First-principles data

r²SCAN on HSE06 geometries predicts that the W$_\text{Hf}$-Sr$_\text{Hf}$ associate in monoclinic HfO$_{2}$ (space group #14) (charge -1, spin 1/2, about C1 symmetry, nucleus: Hf with 7 O at 2.04 to 2.22 Å, 3.39 Å from the atom with the most spin) (remark: hardly checked against measurements for such a metal; the isotropic part lacks core polarization) has an isotropic ¹⁷⁷Hf hyperfine coupling a of 21.6 MHz and an axial ¹⁷⁷Hf hyperfine coupling b (A∥ = a + 2b) of 0.56 MHz.